Simulation summary

| formula | space group | method | calculated difference between the minimum direct gap and the fundamental gap with the optimally tuned hybrid functional [eV] |
|---|---|---|---|
| rhombohedral CaGa2N2 | R-3m | an optimally tuned hybrid (PBE-based, with a spin-orbit correction) | 0.00 |
| orthorhombic mercuric chromate | Cmcm | an optimally tuned hybrid (PBE-based, with a spin-orbit correction) | 0.00 |
| tetragonal CdBeTe2 | I-42d | an optimally tuned hybrid (PBE-based, with a spin-orbit correction) | 0.00 |
| CsCl-type thallium(I) chloride | - | an optimally tuned hybrid (PBE-based, with a spin-orbit correction) | 0.34 |